Simulation summary

Al4WTi3 (C2, #5) / r2SCAN / formation energy per atom: -0.27 eV per atom
GaAgSr2 (Amm2, #38) / r2SCAN+D3(BJ) / formation energy per atom: -0.33 eV per atom
SnZrYC (P-6m2, #187) / PET-OMAD-S (machine-learned potential) / formation energy per atom: -0.74 eV per atom
Cs2RbKH4 (Cmmm) / PET-OMat-S (machine-learned potential) / formation energy per atom: -0.17 eV per atom
cubic double perovskite TaScBa2O6 / r2SCAN / formation energy per atom: -3.54 eV per atom
VMnAs (P4/nmm) / r2SCAN / formation energy per atom: -0.50 eV per atom
Ag2AuPt (P4mm, #99) / PBEsol+SOC (remark: doubtful: it includes the strain energy of another functional's geometry) / formation energy per atom: 0.02 eV per atom
Al4GaSb2As3 (R3m, #160) / rev-vdW-DF2 (remark: doubtful: it includes the strain energy of another functional's geometry) / formation energy per atom: -0.31 eV per atom
MgCdGe2P3As (P1) / PBEsol / formation energy per atom: -0.18 eV per atom
CoAuK2O4 (Pm, #6) / PBEsol / formation energy per atom: -1.05 eV per atom
Cd4S2SeTe (P3m1) / revTPSS / formation energy per atom: -0.48 eV per atom
ZnPbHgSnS4 (Pmm2) / PBEsol / formation energy per atom: -0.36 eV per atom
Ga6As5Sb (P3m1, #156) / PBEsol / formation energy per atom: -0.25 eV per atom
In4TeSe2S (Cm, #8) / r2SCAN+rVV10 (remark: doubtful: it includes the strain energy of another functional's geometry) / formation energy per atom: -0.60 eV per atom
CsRbK2Zn2O4 (Amm2) / r2SCAN+D3(BJ) / formation energy per atom: -1.42 eV per atom
Sn2PdLaSi (I4mm, #107) / r2SCAN+rVV10+SOC / formation energy per atom: -0.67 eV per atom
Sn2FeLiO6 (R3, #146) / r2SCAN+rVV10 (remark: not the ground state) / formation energy per atom: -1.87 eV per atom
Li3TaSe4 (P-43m) / r2SCAN / formation energy per atom: -1.20 eV per atom
RbFrSe3S (Cm, #8) / PBEsol / formation energy per atom: -0.59 eV per atom
HgZn2MgTe4 (Pm, #6) / r2SCAN / formation energy per atom: -0.57 eV per atom
Ti5Ni3 (P4/mmm) / RPA@r2SCAN (remark: doubtful: it includes the strain energy of another functional's geometry) / formation energy per atom: -0.27 eV per atom
Al2GaN2P (Cm, #8) / LDA (remark: doubtful: it includes the strain energy of another functional's geometry) / formation energy per atom: -1.03 eV per atom
AgSr2P (R-3m, #166) / MACE-MPA-0 (machine-learned potential) / formation energy per atom: -0.69 eV per atom
Zn2Sr (P6/mmm, #191) / BEEF-vdW / formation energy per atom: -0.28 eV per atom